Calculated properties

BI⁺ + Cl + 2e⁻ channel in electron ionization of gaseous BClI
functional: ωB97M-V//ωB97X-D3(BJ)
remark: not checked against measurements
thermochemical threshold E$_{th}$(0 K): 12.95 eV

electron-impact ion-pair formation from gas-phase BF$_2$(NH$_2$) giving BF(NH$_2$)⁺ and F⁻
functional: B2GP-PLYP-D3(BJ)//ωB97X-D3(BJ)
remark: not checked against measurements
thermochemical threshold E$_{th}$(0 K): 11.07 eV

OH⁻ formation from CF$_3$CH$_2$OH by gas-phase DEA with loss of neutral CF$_3$CH$_2$, parent molecule: 2,2,2-trifluoroethanol
functional: PBE0-D3(BJ)//ωB97X-D3(BJ)
remark: not checked against measurements
thermochemical threshold E$_{th}$(0 K): 2.33 eV

the gas-phase dissociative ionization e⁻ + B(allyl)Me2 → B(allyl)Me + CH3⁺ + 2 e⁻
functional: r2SCAN-D4//ωB97X-D3(BJ)
remark: not checked against measurements
thermochemical threshold E$_{th}$(0 K): 13.39 eV

LaF(g) + e⁻ → La⁻(g) + F(g)
functional: ωB97M-V//ωB97X-D3(BJ)
remark: not checked against measurements; spin-contaminated; an atom's spin-orbit lowering may be too small
thermochemical threshold E$_{th}$(0 K): 6.45 eV

electron-impact ion-pair formation from gas-phase MoBr(CO)2 giving Mo(CO)2⁺ and Br⁻
functional: CCSD(T)//ωB97X-D3(BJ)
remark: not checked against measurements; a ground state's spin is unsure
thermochemical threshold E$_{th}$(0 K): 7.27 eV

the gas-phase ion-pair formation e⁻ + FeCl2(CO)3 → FeCl(CO)3⁺ + Cl⁻ + e⁻
functional: B2GP-PLYP-D3(BJ)//ωB97X-D3(BJ)
remark: not checked against measurements; a ground state's spin is unsure
thermochemical threshold E$_{th}$(0 K): 6.91 eV

electron-impact ion-pair formation from gas-phase PH$_2$F giving PHF⁺ and H⁻
functional: B2GP-PLYP-D3(BJ)//ωB97X-D3(BJ)
remark: not checked against measurements
thermochemical threshold E$_{th}$(0 K): 12.07 eV

the gas-phase dissociative ionization e⁻ + CH2=CMeCOOMe → CH3C(CH2)CO⁺ + OCH3 + 2 e⁻, parent molecule: methyl methacrylate
functional: ωB97M-V//ωB97X-D3(BJ)
thermochemical threshold E$_{th}$(0 K): 10.82 eV

gas-phase CO⁺ formation via e⁻ + RuH$_2$(CO)$_4$ → RuH$_2$(CO)$_3$ + CO⁺ + 2e⁻
functional: B2GP-PLYP-D3(BJ)//ωB97X-D3(BJ)
remark: not checked against measurements
thermochemical threshold E$_{th}$(0 K): 15.70 eV

H⁻ production by DEA to gas-phase ZnH$_2$ with ZnH as the neutral fragment
functional: CCSD(T)//ωB97X-D3(BJ)
remark: not checked against measurements
thermochemical threshold E$_{th}$(0 K): 2.66 eV

the gas-phase ion-pair formation e⁻ + Ni(MeCp)(OH) → Ni(OH)⁺ + MeCp⁻ + e⁻
functional: ωB97M-V//ωB97X-D3(BJ)
remark: not checked against measurements
thermochemical threshold E$_{th}$(0 K): 10.13 eV

SbCl$_2$⁺ + H + 2e⁻ channel in electron ionization of gaseous SbHCl$_2$
functional: CCSD(T)//ωB97X-D3(BJ)
remark: not checked against measurements
thermochemical threshold E$_{th}$(0 K): 10.89 eV

the gas-phase dissociative electron attachment e⁻ + C2F5Br → CF2BrCF2⁻ (as loosely held pieces) + F, parent molecule: bromopentafluoroethane
functional: r2SCAN-D4//ωB97X-D3(BJ)
remark: not checked against measurements
thermochemical threshold E$_{th}$(0 K): 2.55 eV

gas-phase ion-pair formation e⁻ + ZnEt(tBu) → Zn(tBu)⁺ + C2H5⁻ + e⁻
functional: ωB97M-V//ωB97X-D3(BJ)
remark: not checked against measurements
thermochemical threshold E$_{th}$(0 K): 9.54 eV

gas-phase dissociative ionization e⁻ + iPr-amd → CH3CNCH(CH3)2 + NiPr⁺ (rearranged) + 2 e⁻, parent molecule: the neutral radical of the N,N'-diisopropylacetamidinato ligand
functional: r2SCAN-D4//ωB97X-D3(BJ)
remark: not checked against measurements
thermochemical threshold E$_{th}$(0 K): 9.69 eV

e⁻ + C$_2$Cl$_4$ → [CCl$_2$]⁻ + CCl$_2$ (DEA, gas phase), parent molecule: tetrachloroethylene
functional: CCSD(T)//ωB97X-D3(BJ)
remark: not checked against measurements
thermochemical threshold E$_{th}$(0 K): 3.28 eV

gas-phase dissociative ionization e⁻ + RhCp(CNMe) → Rh(CNMe) + Cp⁺ + 2 e⁻, CNMe: methyl isocyanide
functional: PBE0-D3(BJ)//ωB97X-D3(BJ)
remark: not checked against measurements; a ground state's spin is unsure
thermochemical threshold E$_{th}$(0 K): 11.17 eV

gas-phase dissociative electron attachment e⁻ + InBr3(NCMe) → InBr2(NCMe)⁻ (as loosely held pieces) + Br, NCMe: acetonitrile
functional: B2GP-PLYP-D3(BJ)//ωB97X-D3(BJ)
remark: not checked against measurements
thermochemical threshold E$_{th}$(0 K): 0.17 eV

the gas-phase dissociative electron attachment e⁻ + Sn(CH2Ph)Cl3 → SnCl3⁻ + CH2Ph
functional: ωB97M-V//ωB97X-D3(BJ)
remark: not checked against measurements
thermochemical threshold E$_{th}$(0 K): -1.67 eV

reaction SbCl$_2$(g) + e⁻ → SbCl⁻(g) + Cl(g)
functional: B2GP-PLYP-D3(BJ)//ωB97X-D3(BJ)
remark: not checked against measurements
thermochemical threshold E$_{th}$(0 K): 1.70 eV

reaction CF$_2$BrI(g) + e⁻ → CF$_2$I⁻(g) + Br(g)
functional: CCSD(T)//ωB97X-D3(BJ)
remark: not checked against measurements
thermochemical threshold E$_{th}$(0 K): 0.17 eV

gas-phase dissociative ionization e⁻ + Si(NMe2)3(OH) → Si(NMe2)2(OH)⁺ + NMe2 + 2 e⁻
functional: ωB97M-V//ωB97X-D3(BJ)
remark: not checked against measurements
thermochemical threshold E$_{th}$(0 K): 9.64 eV

reaction FeCl$_2$(g) + e⁻ → FeCl⁻(g) + Cl(g)
functional: r2SCAN-D4//ωB97X-D3(BJ)
remark: not checked against measurements
thermochemical threshold E$_{th}$(0 K): 3.07 eV